Simulation summary

Task: estimate the PBEsol on HSE06 geometries result for the B–C complex (B_{C}–Cᵢ) in diamond (C) (charge 0, spin 1/2, about Cs symmetry, nucleus: C with 4 C at 1.44 to 1.58 Å, 2.2 Å from the atom with the most spin, mean of 2 alike).
Answer: carbon-13 contact hyperfine coupling 70.2 MHz, b(¹³C) (where A∥ = a + 2b) 5.89 MHz and atomic spin population (Voronoi partitioning) 0.045 electrons